Computed values

LDA predicts that the (001) surface of Na4OBr2 (I4/mmm) (21.8 Å film) (remark: doubtful: the cell may not be fully relaxed) has an electron affinity of 2.36 eV. PBE predicts that the (1 0 0) facet of ordered In0.8Al0.2P (Imm2, orthorhombic) (8.3 Å slab) has an electron affinity of 3.95 eV. PBEsol gives a nanosheet of GeBi2S2Te2 (remark: doubtful) an electron affinity of 5.19 eV. PBEsol predicts that the (10-10) surface of Sn2PbS3 (P-3m1) (7.2 Å film) has an electron affinity of 4.38 eV.